Computed values

Formula, System, Functional, Remark, Static permittivity perpendicular to c (at fixed strain), Static permittivity along c (at fixed strain)
wurtzite ZnO with Be on 33.3% of the cation sites, "stress-free, one quasi-random Zn32Be16O48 cell", r2SCAN+rVV10, not checked against measurements, 8.79, 9.71
wurtzite AlN co-doped with Li (12.5% of cation sites) and Hf (25% of cation sites), "cell and ions relaxed to zero stress, single Al30Hf12Li6N48 SQS cell", r2SCAN+rVV10, -, 9.27, 16.76
wurtzite AlN co-doped with Ca (16.7% of cation sites) and Zr (16.7% of cation sites), "(0001) epitaxial film, +1% biaxial strain, alloy modeled by one Al32Ca8Zr8N48 SQS", r2SCAN+rVV10, not checked against measurements, 10.36, 13.71
wurtzite AlN co-doped with Ca (8.33% of cation sites) and Zr (8.33% of cation sites), "cell and ions relaxed to zero stress, single Al40Ca4Zr4N48 SQS cell", HSE06, -, 8.89, 11.24